According to DFT-r2SCAN, an In atom (bonded to 5 O; 3.27 Å from the defect) at an O vacancy with one H 2.5 Å away (charge -1; as H on metal; the missing O was bonded to 3 In and 1 Ga; the metals nearest to the vacant site are Ga at 1.6 Å, In at 2.1 Å, In at 2.2 Å, In at 2.4 Å and In at 3.6 Å) in amorphous indium gallium zinc oxide with an atomic ratio of In:Ga:Zn = 10:1:1 (remark: not checked against measurements; a learned potential made the glass; the structure isn't a minimum in HSE06; metals trap two of the electrons, and in HSE06 such forms are almost never as stable as charge +1; without the cell's charged background, about 0.2 eV higher per unit of positive charge; with the core hole its sign may differ) has an initial-state ΔBE(In 1s) vs. the In mean in the defect-free film of -0.16 eV and an initial-state In 1s core-level binding energy shift relative to the same atom in the defect-free structure of 0.00 eV.
According to DFT-r2SCAN, an In atom (bonded to 6 O; 3.25 Å from the defect) at an O vacancy with one H 2.8 Å away (charge -1; as H on metal; the missing O was bonded to 3 In; the metals nearest to the vacant site are In at 1.6 Å, In at 1.8 Å, In at 2.3 Å, In at 3.2 Å and Ga at 3.6 Å) in amorphous indium gallium zinc oxide with an atomic ratio of In:Ga:Zn = 3:1:1 (remark: not checked against measurements; a learned potential made the glass; it may ionize in a larger cell; metals trap two of the electrons, and in HSE06 such forms are almost never as stable as charge +1; without the cell's charged background, about 0.2 eV higher per unit of positive charge; with the core hole its sign may differ) has an initial-state ΔBE(In 1s) vs. the In mean in the defect-free film of -0.17 eV and an initial-state In 1s core-level binding energy shift relative to the same atom in the defect-free structure of -0.03 eV.
According to DFT-r2SCAN, an In atom (bonded to 5 O; 3.00 Å from the defect) at interstitial H (charge -1; as a hydroxyl; nearest metals Zn at 2.4 Å, In at 2.8 Å, In at 2.9 Å, In at 3.0 Å and In at 3.1 Å) in amorphous InZnO_x (In/Zn = 2/1) (remark: not checked against measurements; a learned potential made the glass; metals trap two of the electrons, and in HSE06 such forms are almost never as stable as charge +1; without the cell's charged background, about 0.2 eV higher per unit of positive charge; with the core hole its sign may differ) has an initial-state ΔBE(In 1s) vs. the In mean in the defect-free film of 0.03 eV and an initial-state In 1s core-level binding energy shift relative to the same atom in the defect-free structure of 0.33 eV.
At the DFT-r2SCAN level, an In atom (bonded to 5 O; to 6 O without the defect; 2.63 Å from the defect) at an O vacancy (charge +2; the missing O was bonded to 4 In; nearest metals In at 2.1 Å, In at 2.4 Å, In at 2.6 Å, In at 3.1 Å and In at 3.1 Å) in amorphous InZnO_x (In/Zn = 5/1) (remark: not checked against measurements; a learned potential made the glass; without the cell's charged background, about 0.2 eV higher per unit of positive charge; with the core hole its sign may differ) shows an initial-state ΔBE(In 1s) vs. the In mean in the defect-free film of 0.20 eV and an initial-state In 1s core-level binding energy shift relative to the same atom in the defect-free structure of 0.31 eV.
At the DFT-r2SCAN level, an In atom (bonded to 5 O; 3.20 Å from the defect) at an O vacancy holding two H (charge 0; as two H on metals; the missing O was bonded to 1 In and 3 Zn; nearest metals Zn at 1.8 Å, In at 1.8 Å, Zn at 2.2 Å, Zn at 2.7 Å and In at 3.2 Å) in amorphous InZnO_x (In/Zn = 1/2) (remark: not checked against measurements; a learned potential made the glass; with the core hole its sign may differ) shows an initial-state ΔBE(In 1s) vs. the In mean in the defect-free film of 0.15 eV and an initial-state In 1s core-level binding energy shift relative to the same atom in the defect-free structure of 0.00 eV.
At the DFT-r2SCAN level, an In atom (bonded to 5 O; 2.99 Å from the defect) at an O vacancy with two H 3.5 and 4.1 Å away (charge 0; as two H on metals; the missing O was bonded to 1 In and 2 Ga; the metals nearest to the vacant site are Ga at 2.0 Å, In at 2.0 Å, Ga at 2.3 Å, In at 3.0 Å and In at 3.5 Å) in amorphous InGaO_x (In/Ga = 1/2) (remark: not checked against measurements; a learned potential made the glass; with the core hole its sign may differ) shows an initial-state ΔBE(In 1s) vs. the In mean in the defect-free film of 0.20 eV and an initial-state In 1s core-level binding energy shift relative to the same atom in the defect-free structure of 0.05 eV.
According to DFT-r2SCAN, an In atom (bonded to 5 O; 3.94 Å from the defect) at interstitial H (charge +1; as a hydroxyl; nearest metals Ga at 2.6 Å, Ga at 2.6 Å, In at 2.7 Å, Zn at 2.8 Å and Ga at 2.8 Å) in amorphous indium gallium zinc oxide with an atomic ratio of In:Ga:Zn = 2:3:1 (remark: not checked against measurements; a learned potential made the glass; includes a lasting rearrangement of the glass; without the cell's charged background, about 0.2 eV higher per unit of positive charge; with the core hole its sign may differ) has an initial-state ΔBE(In 1s) vs. the In mean in the defect-free film of 0.06 eV and an initial-state In 1s core-level binding energy shift relative to the same atom in the defect-free structure of 0.06 eV.
At the DFT-r2SCAN level, an In atom (neighbours O at 2.04, 2.15, 2.17, 2.21 and 2.27 Å; nearest metal Ga at 2.97 Å; 2.4 Å from the defect) at an O vacancy (charge +2; the missing O was bonded to 2 In and 1 Ga; nearest metals In at 2.3 Å, Ga at 2.3 Å, In at 2.4 Å, Ga at 3.2 Å and In at 3.4 Å) in amorphous InGaO_x (In/Ga = 3/1) (remark: not checked against measurements; a learned potential made the glass; includes a lasting rearrangement of the glass; without the cell's charged background, about 0.2 eV higher per unit of positive charge; with the core hole its sign may differ) shows an initial-state ΔBE(In 1s) vs. the In mean in the defect-free film of 0.69 eV and an initial-state In 1s core-level binding energy shift relative to the same atom in the defect-free structure of 0.59 eV.
At the DFT-r2SCAN level, an In atom (neighbours O at 2.13, 2.16, 2.18, 2.23 and 2.26 Å; H at 1.96 Å; nearest metal Zn at 3.08 Å; 1.96 Å from the defect) at an O vacancy holding two H (charge 0; as two H on metals; the missing O was bonded to 3 In and 1 Zn; nearest metals In at 2.0 Å, In at 2.1 Å, Zn at 2.5 Å, In at 2.6 Å and Zn at 3.2 Å) in amorphous indium gallium zinc oxide with an atomic ratio of In:Ga:Zn = 2:1:3 (remark: not checked against measurements; a learned potential made the glass; with the core hole its sign may differ) shows an initial-state ΔBE(In 1s) vs. the In mean in the defect-free film of 0.23 eV and an initial-state In 1s core-level binding energy shift relative to the same atom in the defect-free structure of 0.46 eV.
According to DFT-r2SCAN, an In atom (bonded to 6 O; to 7 O without the defect; 2.64 Å from the defect) at an O vacancy holding one H (charge +1; as H on metal; the missing O was bonded to 4 In; nearest metals In at 2.0 Å, In at 2.2 Å, In at 2.3 Å, In at 2.6 Å and In at 3.6 Å) in amorphous InGaO_x (In/Ga = 2/1) (remark: not checked against measurements; a learned potential made the glass; without the cell's charged background, about 0.2 eV higher per unit of positive charge; with the core hole its sign may differ) has an initial-state ΔBE(In 1s) vs. the In mean in the defect-free film of 0.21 eV and an initial-state In 1s core-level binding energy shift relative to the same atom in the defect-free structure of 0.00 eV.
At the DFT-r2SCAN level, an In atom (bonded to 6 O; to 5 O without the defect; 3.02 Å from the defect) at interstitial H (charge +1; as a hydroxyl; nearest metals In at 2.6 Å, Zn at 2.7 Å, In at 2.7 Å, Ga at 2.7 Å and In at 3.0 Å) in amorphous indium gallium zinc oxide with an atomic ratio of In:Ga:Zn = 2:1:2 (remark: not checked against measurements; a learned potential made the glass; without the cell's charged background, about 0.2 eV higher per unit of positive charge; with the core hole its sign may differ) shows an initial-state ΔBE(In 1s) vs. the In mean in the defect-free film of 0.07 eV and an initial-state In 1s core-level binding energy shift relative to the same atom in the defect-free structure of -0.04 eV.
At the DFT-r2SCAN level, an In atom (bonded to 4 O; to 5 O without the defect; 2.36 Å from the defect) at an O vacancy holding one H (charge +1; as H on metal; the missing O was bonded to 3 In and 1 Ga; nearest metals Ga at 1.7 Å, In at 2.4 Å, In at 2.4 Å, In at 2.8 Å and Zn at 3.5 Å) in amorphous In-Ga-Zn oxide (In:Ga:Zn = 5:1:6) (remark: not checked against measurements; a learned potential made the glass; without the cell's charged background, about 0.2 eV higher per unit of positive charge; with the core hole its sign may differ) shows an initial-state ΔBE(In 1s) vs. the In mean in the defect-free film of 0.01 eV and an initial-state In 1s core-level binding energy shift relative to the same atom in the defect-free structure of 0.52 eV.
According to DFT-r2SCAN, an In atom (with a share of the trapped electrons; neighbours O at 2.15, 2.22 and 2.33 Å; nearest metal Zn at 3.01 Å; 2.03 Å from the defect) at an O vacancy with one H 4.0 Å away (charge -1; as H on metal; the missing O was bonded to 2 In and 1 Ga; the metals nearest to the vacant site are Zn at 1.7 Å, In at 2.0 Å, In at 2.5 Å, Zn at 3.0 Å and Ga at 3.5 Å) in InGaZnO4 quenched into the amorphous state at 270 K ps⁻¹ (remark: not checked against measurements; a learned potential made the glass; it may ionize in a larger cell; metals trap two of the electrons, and in HSE06 such forms are almost never as stable as charge +1; without the cell's charged background, about 0.2 eV higher per unit of positive charge; with the core hole its sign may differ) has an initial-state ΔBE(In 1s) vs. the In mean in the defect-free film of -0.03 eV and an initial-state In 1s core-level binding energy shift relative to the same atom in the defect-free structure of -0.60 eV.
According to DFT-r2SCAN, an In atom (bonded to 5 O; to 6 O without the defect; 2.43 Å from the defect) at an O vacancy holding one H (charge -1; as H on metal; the missing O was bonded to 2 In, 1 Ga and 1 Zn; nearest metals Ga at 1.9 Å, Zn at 2.1 Å, In at 2.2 Å, In at 2.4 Å and In at 3.6 Å) in amorphous indium gallium zinc oxide with an atomic ratio of In:Ga:Zn = 3:2:1 (remark: not checked against measurements; a learned potential made the glass; it may ionize in a larger cell; metals trap two of the electrons, and in HSE06 such forms are almost never as stable as charge +1; without the cell's charged background, about 0.2 eV higher per unit of positive charge; with the core hole its sign may differ) has an initial-state ΔBE(In 1s) vs. the In mean in the defect-free film of -0.25 eV and an initial-state In 1s core-level binding energy shift relative to the same atom in the defect-free structure of 0.13 eV.